{"compound": "CoWTaTi", "space_group": "F-43m, No. 216", "method": "GGA-PBEsol", "heat of formation [eV atom⁻¹]": -0.15}
{"compound": "CuCeSi", "space_group": "P63/mmc, No. 194", "method": "GGA-PBEsol", "heat of formation [eV atom⁻¹]": -0.53}
{"compound": "Ni3Cu3Pt2Co4", "space_group": "Pmm2, No. 25", "system": "superlattice, 1/1 stacking", "method": "r²SCAN", "remark": "doubtful: it includes the strain energy of another functional's geometry", "heat of formation [eV atom⁻¹]": 0.03}
{"compound": "Ta3Te", "space_group": "Pm-3n", "method": "PET-MAD-S 1.6 (machine-learned potential)", "heat of formation [eV atom⁻¹]": 0.04}
{"compound": "MoWPt4Pd4", "space_group": "P21/m", "system": "2 + 2 superlattice", "method": "MACE-MPA-0 (machine-learned potential)", "heat of formation [eV atom⁻¹]": -0.21}
{"compound": "ZrIr2Cu", "space_group": "P4/mmm", "method": "PET-OMat-S (machine-learned potential)", "heat of formation [eV atom⁻¹]": -0.56}
{"compound": "HfY3O", "space_group": "Pm-3m, No. 221", "method": "MACE-MPA-0 (machine-learned potential)", "heat of formation [eV atom⁻¹]": -1.11}
{"compound": "LiSrP", "space_group": "P-6m2, No. 187", "method": "GGA-PBEsol", "heat of formation [eV atom⁻¹]": -0.93}
{"compound": "Nb4C3", "space_group": "R-3m", "method": "r²SCAN+SOC", "remark": "doubtful: it includes the strain energy of another functional's geometry", "heat of formation [eV atom⁻¹]": -0.70}
{"compound": "Co3NiCa2Sr2", "space_group": "Pmm2, No. 25", "system": "superlattice, 1/1 stacking", "method": "GGA-PBEsol", "heat of formation [eV atom⁻¹]": 0.20}
{"compound": "TiHfCa2Sb4", "space_group": "P21/m, No. 11", "system": "superlattice, 2/2 stacking", "method": "HSE", "remark": "doubtful: it includes the strain energy of another functional's geometry", "heat of formation [eV atom⁻¹]": -0.80}
{"compound": "IrCrNb2", "space_group": "P4/mmm, No. 123", "method": "r²SCAN", "heat of formation [eV atom⁻¹]": -0.21}